When VSi [Fm-3m] is calculated with DFT-LDA, the crystallographic density D_x is 4.748 g/cm³, the mean nearest-neighbour (NN) spacing is 2.400 Å, the a-axis lattice constant is 4.799 Å and the avg. NN distance at the Si site (6 neighbors) is 2.400 Å.

When Ni2FeCo [Pmm2] is calculated with GGA-PBE, the crystallographic density D_x is 8.697 g/cm³, the mean nearest-neighbour (NN) spacing is 2.488 Å, the a-axis lattice constant is 2.501 Å, the unit-cell parameter b is 4.056 Å, the lattice parameter c is 4.370 Å and the avg. NN distance at the Ni site (12 neighbors) is 2.500 Å.

We ran GGA-PBE on TiPtSi [F-43m] (under uniaxial strain of -0.5% in the [001] direction) and found that its crystallographic density D_x is 8.792 g/cm³, its mean nearest-neighbour (NN) spacing is 2.552 Å, its shortest bond length from Pt to its first coordination sphere is 2.552 Å, its longest Pt–neighbour distance in the first coordination sphere is 2.552 Å and its mean ε_trans is 0.188 %.

We ran GGA-PBE on AgNiSn2 [P-3m1] and found that its crystallographic density D_x is 8.244 g/cm³, its mean nearest-neighbour (NN) spacing is 2.662 Å, its a-axis lattice constant is 4.140 Å, its lattice parameter c is 5.481 Å and its avg. NN distance at the Ag site (8 neighbors) is 2.856 Å.

When Mn2CoPd [P4/mmm] is calculated with GGA-PBE, the crystallographic density D_x is 8.470 g/cm³, the mean nearest-neighbour (NN) spacing is 2.560 Å, the a-axis lattice constant is 2.969 Å, the lattice parameter c is 6.121 Å and the avg. NN distance at the Mn site (13 neighbors) is 2.728 Å.

When Sn5ZnSe6 [R3] is calculated with GGA-PBE, the crystallographic density D_x is 4.748 g/cm³, the mean nearest-neighbour (NN) spacing is 2.707 Å, the a-axis lattice constant is 8.607 Å, the lattice parameter c is 18.53 Å and the avg. NN distance at the Sn site (4 neighbors) is 2.936 Å.

We ran GGA-PBE on KNbO3 [Pm-3m] (+3% biaxial strain in the (001) plane) and found that its crystallographic density D_x is 4.365 g/cm³, its mean nearest-neighbour (NN) spacing is 2.201 Å, its shortest bond length from O to its first coordination sphere is 1.991 Å, its longest O–neighbour distance in the first coordination sphere is 2.073 Å and its ε_⊥ (normal to the (001) plane) is -1.068 %. When unstrained KNbO3 (cubic perovskite, Pm-3m) is measured, the density is 4.634 g/cm³ (calculated from crystal structure).

When inverse Heusler Mn2NiSi [F-43m] is calculated with GGA-PBEsol (remark: not the ground state), the crystallographic density D_x is 7.431 g/cm³, the mean nearest-neighbour (NN) spacing is 2.426 Å, the a-axis lattice constant is 5.602 Å and the avg. NN distance at the Ni site (8 neighbors) is 2.426 Å.

We ran GGA-PBE on PtCoNi2Si8 [P4mm] and found that its crystallographic density D_x is 5.931 g/cm³, its mean nearest-neighbour (NN) spacing is 2.352 Å, its a-axis lattice constant is 3.861 Å, its lattice parameter c is 11.20 Å and its avg. NN distance at the Pt site (8 neighbors) is 2.501 Å.

When SrCo2ZrO6 [P4/mmm] is calculated with GGA-PBEsol, the crystallographic density D_x is 6.543 g/cm³, the mean nearest-neighbour (NN) spacing is 1.983 Å, the a-axis lattice constant is 3.641 Å, the lattice parameter c is 7.516 Å and the avg. NN distance at the Sr site (20 neighbors) is 2.938 Å.

We ran GGA-PBE on 4H-copper [P63/mmc] and found that its crystallographic density D_x is 8.734 g/cm³, its mean nearest-neighbour (NN) spacing is 2.569 Å, its a-axis lattice constant is 2.569 Å, its lattice parameter c is 8.453 Å and its avg. NN distance at the Cu site (12 neighbors) is 2.576 Å. When Cu (Fm-3m) is measured, the density is 8940 kg/m³ (annealed).

We ran r²SCAN on MAX-phase Nb2CGa and found that its crystallographic density D_x is 7.696 g/cm³, its mean nearest-neighbour (NN) spacing is 2.344 Å, its a-axis lattice constant is 3.137 Å, its lattice parameter c is 13.55 Å and its avg. NN distance at the Ga site (12 neighbors) is 2.980 Å. As measured, it has a density of 7.73 g/cm³ and a = 3.13, c = 13.56 Å.